{"compound": "KHO (010)", "space_group": "P2₁/c", "system": "t_film = 9.8 Å", "method": "r²SCAN+rVV10", "electron affinity [eV]": 0.7}
{"compound": "lithium hafnium chloride", "system": "freestanding sheet", "method": "HSE12s", "electron affinity [eV]": 3.4}
{"compound": "Sn₅S₂Se₈", "space_group": "C2/m", "system": "freestanding sheet, layer count 1", "method": "BEEF-vdW", "electron affinity [eV]": 5.4}
{"compound": "Na3LiWO5", "space_group": "P-1", "system": "(110) surface, 8.7 Å film", "method": "WC", "electron affinity [eV]": 1.4}
{"compound": "SnGeO₄ (100)", "space_group": "Pmmm", "system": "t_film = 7.6 Å", "method": "r2SCAN", "electron affinity [eV]": 5.9}
{"compound": "Mg2Si3O8", "space_group": "C2/m", "system": "(110) surface, 4.7 Å film", "method": "optB88-vdW", "electron affinity [eV]": 4.1}
{"compound": "TlHgCl₃ (001)", "space_group": "Pnma", "system": "t_film = 13.9 Å", "method": "HISS", "electron affinity [eV]": 3.0}
{"compound": "LaY₃S₆ (010)", "space_group": "P2₁/m", "system": "t_film = 7.9 Å", "method": "HSE06", "electron affinity [eV]": 3.2}
{"compound": "RbNaS (100)", "space_group": "P4/nmm", "system": "t_film = 4.7 Å", "method": "PBEsol", "electron affinity [eV]": 1.1}
{"compound": "Ba₂AuP", "system": "slab model of the (110) surface, approximately 8 Å thick, indexed in the ordered unit cell, with As on the outermost P sites", "method": "PBEsol+D3", "electron affinity [eV]": 2.8}
{"compound": "CsOsNO3", "space_group": "Pnma", "system": "(010) surface, 3.6 Å film", "method": "HSE06", "electron affinity [eV]": 3.0}
{"compound": "KTcO3", "space_group": "P21/m", "system": "(001) surface, 13.0 Å film", "method": "HSE06", "electron affinity [eV]": 2.1}